{"compound": "La2MgRh3Sn4", "space_group": "No. 115", "method": "r2SCAN", "volume [Å³/atom]": 22.8}
{"compound": "Ca8Bi5P", "space_group": "No. 82", "method": "r²SCAN+rVV10", "nearest neighbours (Ca–P) [Å]": 2.97, "nearest neighbours (Ca–Bi) [Å]": 3.17}